DFT results

Compound	Space group	Case	Theory	Remark	Result
Sr$_2$HfZrO$_6$	Pmm2	at 9 GPa	r²SCAN	doubtful	average electron effective mass 0.50 mₑ
ScGaO3	R32	+1.2% biaxial strain in the (0001) plane	r²SCAN	-	atomic volume 10.8 A^3/atom
VRuSi	F$\bar{4}$3m	-	PBEsol	-	atomic volume 15.1 A^3/atom
TaNb$_2$ZrN$_4$	R3m	-	PBE	-	E$_{form}$ -1.16 eV atom⁻¹
antifluorite Na$_2$S	-	+0.8% biaxial strain in the (001) plane	HSE06@PBE	-	theoretical electronic band gap 3.33 eV
hcp Ru	P6$_3$/mmc	-3.6% biaxial strain in the (11-20) plane	GFN1-xTB (tight binding)	-	lowest optical phonon frequency at Γ (imaginary shown as negative) 178.9 cm^-1
Rh6PbGe	P-6m2	-	SevenNet-0 (machine-learned potential)	-	atomic volume 15.4 A^3/atom
NaF2H	R-3m	-	PBE	-	theoretical smallest direct gap 6.933 eV
CsInCl4	P42/nmc	at 4 GPa	HSE06	-	theoretical smallest direct gap 5.024 eV
NbMoS2Se2	P-6m2	-3% biaxial strain in the (0001) plane	LDA	-	electronic DOS in a window of about ±0.2 eV centered on the Fermi energy 0.500 states/eV per atom
In$_3$P$_2$As	I$\bar{4}$m2	-	vdW-DF2	doubtful	Voigt–Reuss–Hill shear modulus 23.88 GPa; Young's modulus (Voigt–Reuss–Hill average) 60.18 GPa; C11 78.27 GPa; C12 16.44 GPa; C13 30.88 GPa; C33 63.42 GPa
W6CdSnSe6	P-6	-	PET-OMat-S (machine-learned potential)	-	atomic volume 21.7 A^3/atom
SrCd$_3$F$_8$	Pm$\bar{3}$m	-	PET-OMat-S (machine-learned potential)	-	atomic volume 14.5 A^3/atom
HfSn2SiO8	Pmmm	-	SevenNet-0 (machine-learned potential)	without LO-TO splitting	highest Γ-point phonon frequency 838 cm^-1
RuCoNiSi$_6$	P3m1	-	AM05	-	electronic DOS in a window of about ±0.2 eV centered on the Fermi energy 0.361 states/eV per atom
Cd$_3$SeTe$_2$	Imm2	+1.5% biaxial strain in the (010) plane, other dimensions held	HSE06@PBE	-	theoretical smallest direct gap 1.148 eV
InGa$_3$N$_3$Sb	Pmm2	-	PBE	-	atomic volume 16.1 A^3/atom
Cd$_2$ZnS$_2$Se	P3m1	+1.5% biaxial strain in the (0001) plane	PBEsol	-	atomic volume 24.4 A^3/atom
PrSmO$_3$	P3m1	-	HSE06	-	largest on-site spin moment 4.890 Bohr magnetons
NiMnP	P$\bar{6}$2m	-	PBEsol	-	electronic DOS in a window of about ±0.2 eV centered on the Fermi energy 0.612 states/eV per atom; spin polarization near E$_F$ -65.32 %; largest on-site spin moment 2.255 Bohr magnetons
Hg$_3$Zn	I4/mmm	-	PBE	doubtful: it includes the strain energy of another functional's geometry	ΔE relative to Pm$\bar{3}$m -0.70 meV/atom
NiMg	Pm$\bar{3}$m	-	PBE	-	atomic volume 14.5 A^3/atom
GeSi$_4$C$_4$Sn	R3m	-	GFN1-xTB (tight binding)	-	electronic DOS in a window of about ±0.2 eV centered on the Fermi energy 0.097 states/eV per atom
GaAlSb$_2$	R3m	-4.5% uniaxial strain along [11-20]	PBEsol	-	atomic volume 28.3 A^3/atom